Simulation summary

Q: What does DD-PBE0 + transition-state theory with r²SCAN prefactors give for interstitial H in a-InGaZnO₄ cooled at a rate of 3 K ps⁻¹ (simulation cell of 168 atoms, sample ID 2) (remark: a learned potential made the glass; the activation energy is too high, to judge by measurements)?
A: The log10 of the defect's diffusivity in cm²/s (charge +1, at 100 °C) is -19.1, the log10 of the defect's diffusivity in cm²/s (charge +1, at 200 °C) is -15.2, the log10 of the defect's diffusivity in cm²/s (charge +1, at 300 °C) is -12.7 and the log10 of the defect's diffusivity in cm²/s (charge +1, at 400 °C) is -11.0.